{"formula": "Fe5Ni7", "sg": "C2/m, #12", "xc": "r2SCAN", "DOS(EF) [per eV per atom]": 0.65}